First-principles data

Within transition-state theory on ωB97M-V//r²SCAN+rVV10, MoO2Cl2 adsorbed on a full inhibitor layer of 1,2,4-triazole (bound by triazole + OH* → C2H2N3* + H2O; 3.4 per nm²) on amorphous SiO2 with 4.1 OH per 100 Å² of surface (simulation cell cross-section 1.45 nm²) (remark: not checked against measurements; one patch of a glass that a learned potential made; the slab has a lower form; with estimated vibrations) is found to have an Arrhenius activation energy of molecular desorption at 400 °C of 0.92 eV, a decadic logarithm of the molecular desorption rate constant in s⁻¹ at 250 °C of 8.4, a decadic logarithm of the molecular desorption rate constant in s⁻¹ at 400 °C of 10.4 and a decadic logarithm of the molecular desorption rate constant in s⁻¹ at 550 °C of 11.7.